* ditantalum silicide in I4/mcm, freestanding [001]-oriented nanowire, 0.85 nm in diameter,, wire stoichiometry Ta12Si6, 18 atoms in the 1D unit cell: RPBE on rescaled r2SCAN geometries (remark: functionals differ widely on its moments) density of states at the Fermi level 0.809 states/(eV atom)
* reaction Hf(N(CH3)2)3(NH2)(Cp)* → Hf(N(CH3)2)2(NH2)(Cp)* + N(CH3)2* on Hf/N-terminated HfN(100): harmonic transition-state theory on RPBE//rev-vdW-DF2 log10 of the forward rate constant in s⁻¹ (200 °C) 10.4, log10 of the forward rate constant in s⁻¹ (300 °C) 11.0, log10 of the forward rate constant in s⁻¹ (400 °C) 11.3, log10 of the backward rate constant in s⁻¹ (300 °C, per site at unit coverages) -1.0
* hydroxylated α-Al2O3(0001), with 15.3 bridging OH per nm², band of the O-H stretch of hydrogen-bonded OH bonded to two Al (the higher in wavenumber of 2 such; one mode per cell) at the reacting site before the step O-SiMe3* + TiCl4 → O-TiCl3* + SiMe3Cl (earlier: SiMe3(NMe2) binds at O-H and loses NMe2 as HNMe2), 1.4 nm² cell: rev-vdW-DF2 (remark: not checked against measurements) infrared intensity (per cell, field normal to the surface) 140 km/mol
* ordered Hf0.5Zr0.5O2 in Pc, Al-Ta pair (Al_Hf–Ta_Hf), polar orthorhombic phase, Hf and Zr in alternate (001) planes, charge +1, spin 1/2, about C1 symmetry, nucleus: Hf with 7 O at 2.02 to 2.47 Å, 2.47 Å from the atom with the most spin: DD-PBE0 on HSE06 geometries net spin on the atom (in its Voronoi cell) -0.006 electrons
* Ru(acac)2(CO)2 adsorbed on Ru(10-15), acac: acetylacetonate: RPBE//rev-vdW-DF2 (remark: the same calculation in rev-vdW-DF2 missed its lab check; some starts fell apart, so it may be short-lived) adsorption energy (negative if bound) -0.35 eV
* cyclo[C(CH2)CHCHCHCH]* + * → cyclo[C(CH2)CCHCHCH]* + H* on Si-terminated ZrSi2(021), Miller indices referred to axes with c < a < b: RPBE//rev-vdW-DF2 (remark: not checked against measurements) reaction energy (each species adsorbed separately) -0.25 eV
* the reactant complex of the gas-phase ligand exchange Hf(N(CH3)2)4 + Zn(C2H5)2 → Hf(N(CH3)2)3(C2H5) + Zn(N(CH3)2)(C2H5), singlet: ωB97X-D3(BJ) Zn-N distance (bond that the reaction forms) 2.37 Å, Zn-N Mayer bond order (bond that the reaction forms) 0.16
* rupture of the Si–O linkage of Si(OH)3-OH by H3PO4 acting together with H3O⁺ in water, associative mechanism, 3 additional explicit waters, preformed etchant complex at 1 mol/L: PBE0-D3(BJ)/SMD//B3LYP-D4 (remark: this method missed its lab check) Gibbs energy barrier at 25 °C (largest rise from the reactants or any minimum reached first) 55.8 kJ/mol, log10 of the Eyring rate per bond in s⁻¹ (25 °C, 1 mol/L of preassociated etchant) 3.0